## MgCdBr4 in R-3m
HSE06 results
computed band gap E_g: 4.51 eV

## Sc2NiS in Cmcm
r²SCAN+rVV10 results
bulk modulus K: 107 GPa

## TiVC2 in R-3m
PBEsol results
ΔE_f: -0.73 eV/atom

## yttrium(III) telluride (Y2Te3) in Fddd
r2SCAN results
computed Kane energy parameter of the lowest vertical band-to-band transition: 0.00 eV

## FeSbSe in P21/c
r²SCAN+rVV10 results
magnetization M: 0.00 μ_B/atom

## Sr2Pt4ZnSi3 (100) in P-4m2
r2SCAN results
γ_surf: 1.00 J m-2

## Ni6ZnSb in P-6m2
r2SCAN results
modulus of rigidity (G): 76 GPa
Young's modulus of elasticity: 200 GPa

## LaAgO2 in R-3m
a fit to the RPA's screening (on r²SCAN's bands) results
range-separation parameter μ: 1.31 Å⁻¹

## LiCaMgSiN3 in C2/m
G0W0 from r²SCAN, before the exciton results
computed fundamental gap from G0W0 without electron–hole interaction: 4.76 eV

## Cu2ZnIn2S5 in Cm
ensemble Monte Carlo (on r²SCAN's valleys corrected by HSE06) results
transient electron drift velocity averaged over the initial 50 nm at 100 kV/cm: 3.00 10⁷ cm/s
electron drift velocity under an applied field of 100 kV/cm: 0.96 10⁷ cm/s

## Zn2PI in I-42d
r2SCAN results
V/N: 25.7 Å^3/atom

## monoclinic gallium telluride in C2/m
r2SCAN results
clamped-ion permittivity ε_∞ computed with the r2SCAN functional: 8.66
lab value: electronic permittivity 6.2

## MgAl2SiN4 in Pmn21
HSE06, on the structure from r²SCAN, of the electrons alone, at long wavelengths results
birefringence at the HSE06 level: 0.035
n (HSE06): 2.019

## ZrNb2C in Cmmm
r²SCAN, for the best-conducting or the mean polarisation results
remark: above a zero of ε1 at 1.43 eV that is too damped to count
lowest plasmon energy ħω_p (highest-conductivity or averaged polarization): 18.83 eV

## TiSn8GeO20 in Cmm2
HSE06 results
V/N: 11.6 Å^3/atom

## TiGaAl2 in I4/mmm
r2SCAN results
magnetization M: 0.00 μ_B/atom